Simulation summary

an antiparallel bilayer of PtSe2 sliding from AbC AcB to AbC BaC stacking, sites lettered from the bottom, anions in capitals
functional: rev-vdW-DF2
remark: not checked against measurements
lattice constant (fixed at the lone layer's): 3.713 Å
change in the electrostatic potential step (vacuum above minus below): -170.0 mV
switchable 2D polarization (half the magnitude of the change in the vertical dipole per area): 0.753 pC/m
2D elastic constant C11 of one layer: 71.7 N/m
2D elastic constant C12 of one layer: 19.9 N/m

a-InGaZnO (In:Ga:Zn = 4:1:1), O atom (bonded to 3 In and 1 Zn; 2.70 Å from the defect) at an O vacancy holding two H (charge +2; as one H on metal and a hydroxyl; the missing O was bonded to 2 In, 1 Ga and 1 Zn; nearest metals In at 1.6 Å, Ga at 2.4 Å, In at 2.5 Å, Zn at 2.8 Å and In at 3.7 Å)
functional: DFT (r2SCAN)
remark: not checked against measurements; a learned potential made the glass; without the cell's charged background, about 0.2 eV higher per unit of positive charge; with the core hole its sign may differ
initial-state O 1s binding-energy shift (relative to its element's mean in the defect-free film): 0.27 eV
initial-state O 1s binding-energy shift (relative to the same atom without the defect): 0.11 eV

IrAl (space group Pm-3m), free-standing 0.78 nm thick (111) film, 9 atomic layers, both faces Al-terminated, 300 K, current along [10-1]
functional: RPBE on rescaled r2SCAN geometries
remark: not checked against measurements
ballistic conductance per width: 5.87 G₀/nm
ballistic conductance per cross-sectional area: 0.578 ×10¹⁵ S/m²
ratio to the bulk's ballistic conductance per area: 1.80
ratio to the bulk's conductivity (at the same constant relaxation time): 1.52

solid In2O3 (space group Ia-3), etch reaction 1/2 In2O3(s) + 3 CH3OH(g) → In(OCH3)3(g) + 1.5 H2O(g)
functional: r2SCAN+rVV10
overall reaction energy per atom removed: 2.87 eV

OH-terminated anatase TiO2(001) with 4.7 terminal OH groups per nm², reaction O-H* + ZnEt2 → O-ZnEt* + C2H6 (first ligand exchange), 1.28 nm² cell
functional: RPBE//r2SCAN+rVV10
remark: not checked against measurements
adsorption energy before reaction (negative if bound): 0.35 eV
reaction energy (from the separated reactants to the separated products): -1.27 eV
reaction energy (from the separated reactants to the adsorbed products, before desorption): -0.99 eV
desorption energy of the gaseous product: -0.28 eV

the reaction CH3Br* → CH3* + Br* on Al-terminated γ-TiAl(110)
functional: rev-vdW-DF2
C-Br distance in the transition state (breaking bond): 2.49 Å
magnitude of the transition state's imaginary frequency (rigid slab): 350 cm-1
net Bader charge on the adsorbate in the transition state: -0.50 e
zero-point correction to the forward barrier: -0.07 eV

SiH3 adsorbed on Ni/Si-terminated NiSi(111) precovered with 2.6 Si per nm², 1.16 nm² cell
functional: optB88-vdW//rev-vdW-DF2
remark: the same calculation in rev-vdW-DF2 missed its lab check on clean surfaces
formation energy (against SiH4(g) and H2(g)): -0.64 eV
change in adsorption energy from the clean surface (positive if weaker): 0.24 eV

gas-phase dissociative electron attachment e⁻ + TiF4(PMe3) → TiF4⁻ + PMe3
functional: B2GP-PLYP-D3(BJ)//ωB97X-D3(BJ)
remark: not checked against measurements
thermochemical threshold energy at 0 K: -0.88 eV

SiMe3(OMe) adsorbed on bare Ge(100), with buckled dimers (p(2×2)), coverage 0.78 per nm², intact
functional: RPA@PBEsol//r2SCAN+rVV10
remark: not checked against measurements
adsorption energy (negative if bound): -0.84 eV

a-InGaZnO (In:Ga:Zn = 1:4:1), O atom (neighbours Ga at 1.85 Å (which has 3 O), In at 2.14 Å (5 O), In at 2.19 Å (6 O); 3.09 Å from the defect) at an O vacancy (charge +1; the missing O was bonded to 3 Ga; nearest metals Ga at 1.6 Å, Ga at 1.8 Å, Ga at 2.4 Å, Ga at 3.6 Å and Ga at 3.7 Å)
functional: HSE06 on r2SCAN geometries
remark: a learned potential made the glass; this form is never the stable one in HSE06
net s spin on the atom (in its PAW sphere): 0.005 electrons
net p spin on the atom (in its PAW sphere): 0.056 electrons

gaseous Ta(GeH3)Cl4⁺, doublet, rearranged, cation of: tetrachloro(germyl)tantalum
functional: ωB97X-D3(BJ)
Ta-Ge distance: 3.987 Å
shortest Ta-Cl distance: 2.225 Å

aqueous conversion of [Ce(SO4)2(H2O)6]⁻ (tricapped trigonal prismatic, doublet, ligand bound by 3 sulfuryl O) to [Ce(SO4)2(H2O)7]⁻ (capped square antiprismatic, doublet, ligand bound by 2 sulfuryl O), balanced by liquid water; ligand, in any protonation state: sulfate
functional: PBE0-D3(BJ)/SMD//B3LYP-D4 with no outer waters
remark: not checked against measurements
standard Gibbs energy change at 25 °C: 14.7 kJ/mol

the gas-phase reaction Ta(N(CH3)2)5 → Ta(N(CH3)2)4 + N(CH3)2
functional: rev-vdW-DF2//PBE0-D3(BJ)
remark: not checked against measurements
reaction enthalpy at 298 K: 288.3 kJ/mol

gas-phase reaction SiMe3(nBu) → SiHMe3 + C4H8, C4H8: 1-butene
functional: ωB97M-V//PBE0-D3(BJ)
remark: not checked against measurements
reaction enthalpy at 298 K: 120.9 kJ/mol
Gibbs energy of reaction at 298 K and 1 bar: 72 kJ/mol
Gibbs energy of reaction at 500 K and 1 bar: 37 kJ/mol
Gibbs energy of reaction at 700 K and 1 bar: 2 kJ/mol

gaseous Ir(Me-amd), name: (N,N'-dimethylacetamidinato)iridium
functional: ωB97M-V without VV10//ωB97X-D3(BJ)
dipole moment: 2.52 D

monoclinic (P21/c) Hf0.5Zr0.5O2 with Sc on 6.25% of the cation sites and compensating vacancies on 1.56% of the O sites, clamped to the polar phase's (111) plane at -2% biaxial strain, in its own lowest orientation, one quasi-random Hf15Zr15Sc2O63 cell
functional: DFT (PBEsol)
remark: not checked against measurements; the monoclinic phase is strongly distorted
shortest edge of the pseudocubic cell: 5.044 Å
middle edge of the pseudocubic cell: 5.140 Å
longest edge of the pseudocubic cell: 5.322 Å

one adsorbed Au atom on the bare (10-10) surface of GaN
functional: r2SCAN+rVV10
remark: this method missed its lab check on barriers
hopping diffusion barrier in the easiest direction: 0.488 eV
hopping diffusion barrier in the second easiest direction: 0.774 eV

solid Al2O3 (space group R-3c), etch reaction 1/2 Al2O3(s) + 3 CH3OH(g) → Al(OCH3)3(g) + 1.5 H2O(g)
functional: RPBE//r2SCAN+rVV10
remark: only r2SCAN+rVV10 has a lab check's verdict
overall reaction energy per atom removed: 1.51 eV

a-InGaZnO4, O atom (bonded to 2 In and 2 Zn; 3.32 Å from the defect) at an O vacancy (charge 0; the missing O was bonded to 2 In and 1 Zn; nearest metals Zn at 1.7 Å, In at 1.8 Å, In at 2.2 Å, Zn at 2.7 Å and Zn at 3.1 Å)
functional: LAK on r2SCAN geometries
remark: such values missed their lab check; a learned potential made the glass; the sign means little, as η is near 1
quadrupole coupling C_Q of ¹⁷O: 2.64 MHz

an O vacancy with added 2 F near the interface of amorphous Al2O3 on amorphous InGaZnO4, 1.2 Å into the amorphous Al2O3 from interface 1
functional: hybrid DFT (HSE06)
remark: one site in one model; includes a wider rearrangement of the stack; not checked against measurements
binding energy (positive if bound) relative to 2 free F atoms (charge 0 before and after): 9.37 eV

the reaction MoO2Cl2* + H* → MoO2Cl* + HCl* on Mo(111)
functional: RPBE//rev-vdW-DF2
remark: probably too high; only an estimate, as no saddle converged; a reactant or product has no intact minimum
activation barrier from the separately adsorbed reactants: 2.54 eV

1,3-dimethylimidazol-2-ylidene adsorbed on bare θ-TaN(0001), ending in Ta, coverage 1.12 per nm², intact
functional: r2SCAN+rVV10
remark: the surface is metastable, as it has a lower form
shortest bond from adsorbate C to surface Ta: 2.24 Å
shortest bond from adsorbate N to surface Ta: 2.08 Å
largest change in C-C bond length on adsorption: 0.170 Å
largest change in C-N bond length on adsorption: 0.123 Å
largest change in C-H bond length on adsorption: 0.011 Å

MoP (molybdenum monophosphide) (space group P-6m2, no. 187), freestanding 0.76-nm-diameter nanowire oriented along the [0001] direction, 10 atoms per repeat, as Mo5P5, 300 K, current along the wire
functional: PBEsol + non-self-consistent spin-orbit coupling on rescaled r2SCAN geometries
remark: not checked against measurements; functionals differ widely on its moments; run without spin, though it may be magnetic
ballistic conductance: 3.62 G₀
ballistic conductance per cross-sectional area: 0.627 ×10¹⁵ S/m²
ratio to the bulk's ballistic conductance per area: 0.828
ratio to the bulk's conductivity (at the same constant relaxation time): 0.518

tBuOH adsorbed on hydroxylated monoclinic ZrO2(-111), with 4.5 bridging OH per nm², coverage 0.75 per nm², intact
functional: r2SCAN+rVV10
remark: a bond of the surface opens
deformation energy of the surface: 0.54 eV
deformation energy of the adsorbate: 0.10 eV
interaction energy of the deformed adsorbate and surface: -2.00 eV
nonlocal dispersion term of the adsorption energy: -0.33 eV